First-principles data

According to r2SCAN+U, CoAsO4 (I41md, No. 109) (temperature: 300 K) has a lattice contribution to the thermal conductivity parallel to a of 29 W m⁻¹ K⁻¹, a κ_lat (b axis) of 29 W m⁻¹ K⁻¹ and a lattice thermal conductivity along the c axis of 55 W m⁻¹ K⁻¹. According to r2SCAN, PbO2 (C2/m) (at 600 K) has a lattice component of thermal conductivity (κ_l) of 4.0 W m⁻¹ K⁻¹, an isotopically pure κ_ph of 4.0 W m⁻¹ K⁻¹, a lattice contribution to the thermal conductivity with 100 nm grains of 3.2 W m⁻¹ K⁻¹, a lattice thermal diffusivity of 1.5 mm²/s, a constant-volume heat capacity of 2.67 MJ/(m³ K) and a heat-capacity-weighted anharmonic phonon linewidth as a percentage of frequency of 4.0. According to r2SCAN, Mg6HfO8 (Fm-3m, No. 225) (temperature: 600 K) has a lattice component of thermal conductivity (κ_l) of 4.2 W m⁻¹ K⁻¹, an isotopically pure κ_ph of 4.2 W m⁻¹ K⁻¹, a lattice contribution to the thermal conductivity with 100 nm grains of 3.3 W m⁻¹ K⁻¹, a lattice thermal diffusivity of 1.1 mm²/s, a constant-volume heat capacity of 3.68 MJ/(m³ K) and a heat-capacity-weighted anharmonic phonon linewidth as a percentage of frequency of 5.7. At the r2SCAN+U level, NiPdGaF6 (C2/c, No. 15) (temperature: 300 K) shows a lattice component of thermal conductivity (κ_l) of 3.1 W m⁻¹ K⁻¹, an isotopically pure κ_ph of 3.1 W m⁻¹ K⁻¹, a lattice contribution to the thermal conductivity with 100 nm grains of 2.4 W m⁻¹ K⁻¹, a lattice thermal diffusivity of 1.2 mm²/s, a constant-volume heat capacity of 2.63 MJ/(m³ K) and a heat-capacity-weighted anharmonic phonon linewidth as a percentage of frequency of 2.3. At the r2SCAN level, Sr2GaGeN (P21/m, No. 11) (temperature: 600 K) shows a lattice contribution to the thermal conductivity parallel to a of 1.7 W m⁻¹ K⁻¹, a κ_lat (b axis) of 2.6 W m⁻¹ K⁻¹ and a lattice thermal conductivity along the c axis of 1.2 W m⁻¹ K⁻¹. At the r2SCAN+U level, NiPdV2O8 (P-3m1, No. 164) (temperature: 600 K) shows a lattice contribution to the thermal conductivity parallel to a of 5.1 W m⁻¹ K⁻¹, a κ_lat (b axis) of 5.1 W m⁻¹ K⁻¹ and a lattice thermal conductivity along the c axis of 5.0 W m⁻¹ K⁻¹. According to r2SCAN, Cu2HgSnSe2S2 (C2, No. 5) (temperature: 300 K) has a lattice contribution to the thermal conductivity parallel to a of 1.6 W m⁻¹ K⁻¹, a κ_lat (b axis) of 1.6 W m⁻¹ K⁻¹ and a lattice thermal conductivity along the c axis of 1.9 W m⁻¹ K⁻¹. According to r2SCAN, Li7SbO6 (R3) (at 300 K) has a lattice contribution to the thermal conductivity parallel to a of 4.4 W m⁻¹ K⁻¹, a κ_lat (b axis) of 4.4 W m⁻¹ K⁻¹ and a lattice thermal conductivity along the c axis of 6.0 W m⁻¹ K⁻¹. At the r2SCAN+rVV10 level, Cd5Se4S (P3m1) (at 300 K) shows a lattice contribution to the thermal conductivity parallel to a of 4.6 W m⁻¹ K⁻¹, a κ_lat (b axis) of 4.6 W m⁻¹ K⁻¹ and a lattice thermal conductivity along the c axis of 3.7 W m⁻¹ K⁻¹. At the r2SCAN+U level, MgMnB2O5 (P-1, No. 2) (temperature: 600 K) shows a lattice component of thermal conductivity (κ_l) of 2.9 W m⁻¹ K⁻¹, an isotopically pure κ_ph of 2.9 W m⁻¹ K⁻¹, a lattice contribution to the thermal conductivity with 100 nm grains of 2.5 W m⁻¹ K⁻¹, a lattice thermal diffusivity of 0.82 mm²/s, a constant-volume heat capacity of 3.50 MJ/(m³ K) and a heat-capacity-weighted anharmonic phonon linewidth as a percentage of frequency of 4.6. At the r2SCAN level, NaCdPO4 (Pnma, No. 62) (temperature: 600 K) shows a lattice component of thermal conductivity (κ_l) of 1.5 W m⁻¹ K⁻¹, an isotopically pure κ_ph of 1.6 W m⁻¹ K⁻¹, a lattice contribution to the thermal conductivity with 100 nm grains of 1.4 W m⁻¹ K⁻¹, a lattice thermal diffusivity of 0.53 mm²/s, a constant-volume heat capacity of 2.90 MJ/(m³ K) and a heat-capacity-weighted anharmonic phonon linewidth as a percentage of frequency of 7.4. According to r2SCAN+rVV10, Mn2PtS6 (C2/m, No. 12) (temperature: 300 K) has a lattice contribution to the thermal conductivity parallel to a of 16 W m⁻¹ K⁻¹, a κ_lat (b axis) of 68 W m⁻¹ K⁻¹ and a lattice thermal conductivity along the c axis of 12 W m⁻¹ K⁻¹. According to r2SCAN+U, MnAlO(PO4) (P21/c, No. 14) (temperature: 600 K) has a lattice component of thermal conductivity (κ_l) of 2.7 W m⁻¹ K⁻¹, an isotopically pure κ_ph of 2.7 W m⁻¹ K⁻¹, a lattice contribution to the thermal conductivity with 100 nm grains of 2.2 W m⁻¹ K⁻¹, a lattice thermal diffusivity of 0.98 mm²/s, a constant-volume heat capacity of 2.73 MJ/(m³ K) and a heat-capacity-weighted anharmonic phonon linewidth as a percentage of frequency of 4.2. At the r2SCAN level, melilite-type Ba2ZnGe2O7 (temperature: 600 K) shows a lattice component of thermal conductivity (κ_l) of 1.3 W m⁻¹ K⁻¹, an isotopically pure κ_ph of 1.3 W m⁻¹ K⁻¹, a lattice contribution to the thermal conductivity with 100 nm grains of 1.1 W m⁻¹ K⁻¹, a lattice thermal diffusivity of 0.55 mm²/s, a constant-volume heat capacity of 2.37 MJ/(m³ K) and a heat-capacity-weighted anharmonic phonon linewidth as a percentage of frequency of 6.8. According to r2SCAN, ZrNb3O6 (R-3, No. 148) (temperature: 300 K) has a lattice component of thermal conductivity (κ_l) of 12 W m⁻¹ K⁻¹, an isotopically pure κ_ph of 12 W m⁻¹ K⁻¹, a lattice contribution to the thermal conductivity with 100 nm grains of 5.6 W m⁻¹ K⁻¹, a lattice thermal diffusivity of 5.4 mm²/s, a constant-volume heat capacity of 2.27 MJ/(m³ K) and a heat-capacity-weighted anharmonic phonon linewidth as a percentage of frequency of 0.94. According to r2SCAN, CaAl12Si4O27 (P-3, No. 147) (temperature: 600 K) has a lattice component of thermal conductivity (κ_l) of 5.0 W m⁻¹ K⁻¹, an isotopically pure κ_ph of 5.0 W m⁻¹ K⁻¹, a lattice contribution to the thermal conductivity with 100 nm grains of 4.4 W m⁻¹ K⁻¹, a lattice thermal diffusivity of 1.2 mm²/s, a constant-volume heat capacity of 4.07 MJ/(m³ K) and a heat-capacity-weighted anharmonic phonon linewidth as a percentage of frequency of 2.4.